* Ti4TaMn (space group C2/m): PET-OMat-S (machine-learned potential) (remark: without LO-TO splitting) highest Γ-point phonon frequency 276 cm⁻¹
* SrPbSe2 (space group R-3m): DFT-PBEsol (remark: without LO-TO splitting) highest Γ-point phonon frequency 146 cm⁻¹
* Zr3PtCu2Al3 (space group P-62m): MACE-MPA-0 (machine-learned potential) (remark: without LO-TO splitting) highest Γ-point phonon frequency 298 cm⁻¹
* CuMoZr$_{2}$ (space group P4/mmm, #123): DFT-PBEsol (remark: without LO-TO splitting) highest Γ-point phonon frequency 230 cm⁻¹
* Ba$_{5}$O$_{4}$ (space group I4/m, #87): DFT-PBEsol (remark: without LO-TO splitting) highest Γ-point phonon frequency 286 cm⁻¹
* Ga$_{3}$PtRu$_{2}$ (space group Cmmm, #65): MACE-MPA-0 (machine-learned potential) (remark: without LO-TO splitting) highest Γ-point phonon frequency 213 cm⁻¹
* Bi$_{2}$Sb$_{2}$STe$_{5}$ (space group Cm, #8): SevenNet-l3i5+D3(BJ) (machine-learned potential) (remark: without LO-TO splitting) highest Γ-point phonon frequency 165 cm⁻¹
* InRuLa (space group P$\bar{6}$2m, #189): DFT-PBEsol (remark: without LO-TO splitting) highest Γ-point phonon frequency 178 cm⁻¹
* Al$_{2}$BaS$_{4}$ (space group I422, #97): MACE-MPA-0 (machine-learned potential) (remark: without LO-TO splitting) highest Γ-point phonon frequency 490 cm⁻¹
* In3Ga2P3Sb2 (space group Cm): PET-OMat-S (machine-learned potential) (remark: without LO-TO splitting) highest Γ-point phonon frequency 321 cm⁻¹
* In$_{2}$Ag$_{3}$La (space group P6$_{3}$/mmc, #194): DFT-PBEsol (remark: without LO-TO splitting) highest Γ-point phonon frequency 137 cm⁻¹
* BiSb5SeTe8 (space group Cm): PET-MAD-S 1.6+D3(BJ) (machine-learned potential) (remark: without LO-TO splitting) highest Γ-point phonon frequency 181 cm⁻¹
* MoWSi$_{2}$ (space group P4mm, #99): DFT-PBEsol (remark: without LO-TO splitting) highest Γ-point phonon frequency 382 cm⁻¹
* NbZr$_{2}$HfN$_{4}$ (space group P4/mmm, #123): PET-OMat-S (machine-learned potential) (remark: without LO-TO splitting) highest Γ-point phonon frequency 566 cm⁻¹
* Pt8Ag (space group I4/mmm): DFT-PBEsol (remark: without LO-TO splitting) highest Γ-point phonon frequency 189 cm⁻¹
* Cu$_{3}$Ni$_{2}$Co$_{2}$ (space group R$\bar{3}$m, #166): DFT-PBEsol (remark: without LO-TO splitting) highest Γ-point phonon frequency 301 cm⁻¹